First-principles data

formula	space group	system	functional	result
PtNiGe	I-4m2	-	r2SCAN+rVV10	theoretical electronic band gap 0.0 eV
Sn2Si4C5Ge	Pm	+0.5% uniaxial strain along [100]	PBE	mean atomic volume 14 Å³ per atom
Ti3Cr3Al2C4	P-3m1	on the lattice of Ti3Ta3Al2C4	PBEsol	nearest-neighbor distance averaged over all atoms 2.201 Å; d_avg (Cr site to first-shell neighbours) 2.059 Å
Ti4Zr3N7	Immm, #71	-	PET-OMat-S (machine-learned potential)	Hill-averaged shear modulus GH 135.1 GPa; VRH-averaged elastic modulus E 343.2 GPa; Poisson's ratio (Voigt–Reuss–Hill average) 0.271; longitudinal sound velocity vl (polycrystalline) 8.325 km/s; transverse acoustic velocity vT in polycrystalline form 4.668 km/s; Debye temperature ΘD from the average sound velocity 700.2 K
Al2InP3	P3m1, #156	at 8 GPa	GW (G₀W₀@PBE)	theoretical electronic band gap 1.7 eV
ordered In0.5Ga0.5AlO3	R3, #146	-	GW (G₀W₀@PBE)	theoretical electronic band gap 4.9 eV
AlCuTe2	I-42d, #122	+2.4% [110] uniaxial strain	SevenNet-l3i5 (machine-learned potential)	lowest q = 0 optical phonon frequency ν_opt (minus sign if imaginary) 57.58 cm⁻¹
Na3H6TaO7	R3	-	LDA	theoretical electronic band gap 4.1 eV